Calculated properties

Within HSE06, MgCd2STe2 (space group Cm) is found to have a calculated VBM–CBM gap of 1.90 eV.

ZrAuZn4 (space group P6/mmm, hexagonal) was studied in LDA, where its calculated VBM–CBM gap equals 0.00 eV.

Within WC, CuIn2PS2 (space group I-4m2, tetragonal) is found to have a calculated VBM–CBM gap of 0.00 eV.

Ca3AsF3 (space group P2_1/m, monoclinic) was studied in BLYP, where its calculated VBM–CBM gap equals 0.89 eV.

Within HSE06+D3(BJ), H2SeCl (space group P1) is found to have a calculated VBM–CBM gap of 4.05 eV.

Within PBE0, SnSi4 (space group C2/m, monoclinic) is found to have a calculated VBM–CBM gap of 1.30 eV.

Within HSE06, CsK2Au3Bi2 (space group R-3m, rhombohedral) is found to have a calculated VBM–CBM gap of 1.31 eV.

Within HISS, TaV2Mo5 (space group I4/mmm) is found to have a calculated VBM–CBM gap of 0.00 eV.

Within PBEsol+D3(BJ), hexagonal Li3P (space group P63/mmc) is found to have a calculated VBM–CBM gap of 0.50 eV.

Within HSE06, ThCdNAs (space group R-3m) (+1.5% uniaxial strain along [11-20], other dimensions held) is found to have a calculated VBM–CBM gap of 1.06 eV.

Within PBEsol, Cu2MnSiSe4 (space group I-42m, tetragonal) (remark: doubtful: the gap is so narrow that the bands may be crossed or inverted) is found to have a calculated VBM–CBM gap of 0.13 eV.

AlPO3Se (space group P1, triclinic) was studied in HSE06, where its calculated VBM–CBM gap equals 4.98 eV.